First-principles data

Crystal, Case, Functional, Remark, Result
gas-phase fragmentation of the IrCl(PF3)2⁻ anion to IrCl(PF3)⁻ and neutral PF3, -, ωB97M-V//ωB97X-D3(BJ), "not checked against measurements; far from the other functionals; includes a large, rough spin-orbit shift", 0 K dissociation energy 1.40 eV
β-Si3N4(0001) termination carrying 6.0 NH2 + 6.0 NH per nm², "Cl atom (bonded to Si; Cl-Si 2.28 Å; one of 2 alike) of intact adsorbed Si2Cl6, surface coverage 0.67 nm⁻²", r2SCAN ΔSCF on r2SCAN+rVV10 geometries, "its lab check passed, but had no case like this", "Cl 2p3/2 binding energy (referenced to the vacuum level of the adsorbate-free surface, calibrated to one measured line) 202.32 eV"
SiHF3 adsorbed on Si/Ti-terminated C54-TiSi2(131) (axes a < b < c), -, rev-vdW-DF2, "this method missed its lab check on binding energies; some starts fell apart, so it may be short-lived", "G_ads (harmonic), 10 Pa, 200 °C -0.05 eV; G_ads (harmonic), 10 Pa, 300 °C 0.20 eV; G_ads (harmonic), 10 Pa, 400 °C 0.45 eV"
R3m-structured InGaZnO4 with 7.7×10²⁰ Hf atoms per cubic centimeter in place of 6.25% of its In atoms, "crystal with Ga and Zn in separate layers, periodic array of neutral dopants, at the undoped r2SCAN lattice, site symmetry 3m, no spin-orbit coupling", LAK on r2SCAN geometries, "not checked against measurements; another form is close in energy, and other methods may prefer it", number of conduction-band electrons per donor 1